DFT results

Zn3La2Ge [#25] was studied in AM05, where its calculated band gap equals 0.00 eV.
Within optB88-vdW, TiTaSi2As2 [#99] is found to have an average volume per atom of 16.3 Å³ per atom.